First-principles data

- Ti₃NbAl₄ [C2, monoclinic]: DFT (LDA) (remark: doubtful: it includes the strain energy of another functional's geometry) formation energy -0.31 eV per atom
- Sc₂GaAlN₄ [P3m1, trigonal]: SevenNet-l3i5 (machine-learned potential) formation energy -1.26 eV per atom
- ZrSnTaSe₄Te₂ [Cm, monoclinic]: BEEF-vdW formation energy -0.66 eV per atom
- NiPTe [P3m1, trigonal]: r2SCAN+rVV10 formation energy -0.11 eV per atom
- Mg3HgIr2Cu6 [R3m]: DFT-r2SCAN formation energy -0.13 eV per atom
- Rb₂SiF₂Cl₄ [C2/m, monoclinic]: r2SCAN+D3(BJ) (remark: doubtful: it includes the strain energy of another functional's geometry) formation energy -2.35 eV per atom
- TiFe₂Cr [P4/mmm, tetragonal]: DFT-PBEsol formation energy -0.10 eV per atom
- ordered Pt₅Sn₀.₅Ge₀.₅ [P1̄, triclinic]: DFT-HSE06 formation energy -0.27 eV per atom
- TiNiB [Cmcm]: r2SCAN+rVV10 formation energy -0.73 eV per atom
- PdAuAgIn [Pmmm, orthorhombic]: MS-B86bl formation energy -0.29 eV per atom
- LiBaAs [P63/mmc]: PET-OMat-S (machine-learned potential) formation energy -0.98 eV per atom
- Pb5Te3SSe [Cm]: rMS-RPBEl formation energy -0.39 eV per atom
- Mg₂Sn₂P₃Sb [C2, monoclinic]: DFT-HSE06 formation energy -0.32 eV per atom
- BaHfAu₂Ga₂ [P6̄m2, hexagonal]: DFT-r2SCAN formation energy -0.67 eV per atom
- K₂PtS₂ [Immm, orthorhombic]: DFT (LDA) formation energy -1.08 eV per atom
- InGaB₃As₅ [Cm, monoclinic]: r2SCAN+SOC (remark: doubtful: it includes the strain energy of another functional's geometry) formation energy -0.02 eV per atom